DFT results

Compound, Space group, Method, Result
Pt(NH3)2(NO2)2, C2/m, r2SCAN+rVV10, energy above hull 278 meV/atom; cohesive energy 3.82 eV/atom; density 3.79 g/cm³; formation energy with spin-orbit coupling -0.440 eV/atom
Y3Rh7Zn2, R-3m, r2SCAN meta-GGA, interband ε2 (3 eV) 14; interband ε2 (5 eV) 6.6
intermetallic Cr5Ir, "Cmmm, orthorhombic", r2SCAN meta-GGA, states at the Fermi level per eV per atom of its element (Cr 3d) 0.52; states at the Fermi level per eV per atom of its element (Ir 5d) 0.80
Zn7(SO4)2(OH)10, "P-1, triclinic", r2SCAN meta-GGA, distance to the next valence band 0.19 eV
C3H3Br2Cu2N3, "P63mc, hexagonal", r2SCAN+rVV10, electron mass (in the ab plane) 41 m_e; electron mass (along c) 13 m_e
Y5As4S, "I4/m, tetragonal", r2SCAN meta-GGA, absorption of a small sphere in water (400 to 700 nm) 10 μm²/μm³; absorption of a small sphere in water (700 to 1350 nm) 10 μm²/μm³
CsMg4SbP2, "P4/mmm, tetragonal", r2SCAN+rVV10, distance to the next valence band 0.00 eV
La4Ge2As, I-42d, r2SCAN meta-GGA, net moment 0.09 μB/atom
LaPd2GeSb, "P4/nmm, tetragonal", HSE06 hybrid DFT, calculated band gap with spin-orbit coupling 0.00 eV
calcium ferrate(IV), "Imma, orthorhombic", r2SCAN+U, reflectance (450 nm) 31 %; reflectance (550 nm) 27 %; reflectance (633 nm) 22 %; reflectance (650 nm) 22 %
intermetallic HfRhCuIn, "F-43m, cubic", r2SCAN meta-GGA, elastic constant (C11) 195 GPa; elastic constant (C12) 144 GPa; elastic constant (C44) 72.2 GPa
C14H13NO4S, "P21, monoclinic", HSE06 hybrid DFT, calculated least direct gap 4.37 eV; calculated band gap with spin-orbit coupling 4.34 eV
Ba2NiSn6, P-3m1, r2SCAN meta-GGA, "electrons per atom (filled shells, Ba 5p) 6.0; band centre from the Fermi level (filled shells, Ba 5p) -14.13 eV; electrons per atom (filled shells, Ni 3d) 9.0; band centre from the Fermi level (filled shells, Ni 3d) -1.94 eV; electrons per atom (filled shells, Sn 5s) 1.6; band centre from the Fermi level (filled shells, Sn 5s) -6.95 eV"
intermetallic SrIn7, "Fm-3m, cubic", r2SCAN meta-GGA, volume 27.4 Å³/atom
rubidium zirconium selenide Rb2ZrSe3, "Cmcm, orthorhombic", r2SCAN+rVV10, nearest neighbours (Zr–Se) 2.47 Å; nearest neighbours (Rb–Se) 3.43 Å
intermetallic La4AuGa3, "Pmm2, orthorhombic", r2SCAN meta-GGA, unscreened plasma energy of free electrons 2.45 eV; least unscreened plasma energy over polarisations 1.97 eV; lowest plasmon 12.28 eV; plasmonic quality −ε1/ε2 at 633 nm 0.06; sunlight absorbed by an opaque piece 44 %; daylight through a 10 nm film 25 %